{"compound": "SnCd4Se2Te3", "space_group": "C2", "method": "DFT (PBEsol)", "N(E) within ~0.4 eV of E_F [states/eV per atom]": 0.192}
{"compound": "AlTi2C MAX phase", "system": "Al-site Mn (MnAl), Mn doping level: 25%", "method": "vdW-DF", "N(E) within ~0.4 eV of E_F [states/eV per atom]": 0.521, "near-E_F spin polarization [%]": 1.09, "cell spin magnetic moment [Bohr magnetons]": 2.762, "maximum atom-resolved spin moment [Bohr magnetons]": 3.260}
{"compound": "Zr2RhNiCu2In2", "space_group": "P-4m2", "method": "BEEF-vdW", "N(E) within ~0.4 eV of E_F [states/eV per atom]": 0.587}
{"compound": "La2AgGa10 intermetallic", "space_group": "C2/m", "system": "Ga-site In (InGa) (site 1 of 4), 1/40 substitution", "method": "hybrid DFT (HSE06)", "N(E) within ~0.4 eV of E_F [states/eV per atom]": 0.245}
{"compound": "HfNbTi2O8", "space_group": "Immm", "system": "neutral O vacancy (next to 1 Nb and 2 Ti), 36-atom cell", "method": "hybrid DFT (HSE06)", "N(E) within ~0.4 eV of E_F [states/eV per atom]": 0.094, "near-E_F spin polarization [%]": 81.09, "cell spin magnetic moment [Bohr magnetons]": 3, "maximum atom-resolved spin moment [Bohr magnetons]": 0.538}
{"compound": "Ru7Rh2Ni intermetallic", "space_group": "P3m1", "system": "Rh-site Pt (PtRh) (next to 6 Rh and 6 Ru), Pt doping level: 16.7%", "method": "DFT (LDA)", "N(E) within ~0.4 eV of E_F [states/eV per atom]": 1.038}
{"compound": "silver technetium bromide Ag2TcBr6", "system": "Ag-site Mg (MgAg) in a sheet, 1/8 substitution", "method": "DFT (r2SCAN)", "N(E) within ~0.4 eV of E_F [states/eV per atom]": 0.819}
{"compound": "yttrium copper phosphide YCu3P2", "space_group": "P-1", "method": "WC", "N(E) within ~0.4 eV of E_F [states/eV per atom]": 0.243}
{"compound": "lanthanum zinc aluminum silicide La2Zn4Al3Si", "space_group": "P-4m2", "system": "neutral Si on the Zn site (SiZn) (site 2 of 3), 40-atom supercell", "method": "M06-SX", "N(E) within ~0.4 eV of E_F [states/eV per atom]": 0.191}
{"compound": "RhCoCuAl3 intermetallic", "space_group": "C2", "system": "Rh-site Au (AuRh), 1/4 substitution", "method": "DFT (PBEsol)", "N(E) within ~0.4 eV of E_F [states/eV per atom]": 0.437}
{"compound": "scandium telluride Sc2Te", "space_group": "I4/mmm", "method": "rMS-RPBEl", "N(E) within ~0.4 eV of E_F [states/eV per atom]": 0.874}
{"compound": "anti-CdI2-type dititanium oxide", "space_group": "P-3m1", "method": "DFT (r2SCAN)", "N(E) within ~0.4 eV of E_F [states/eV per atom]": 0.366}